In3GaTe2Se2 (space group P3m1), -0.8% [11-20] uniaxial strain
functional: PBE+D3(BJ)
volume: 31.0 Å³/atom

LaAlSc2O6 (space group R32), on the lattice of LaSbSc2O6
functional: DFT (PBEsol)
mean distance to the nearest neighbour: 1.996 Å
mean distance from the Al site to its 3 nearest neighbours: 1.841 Å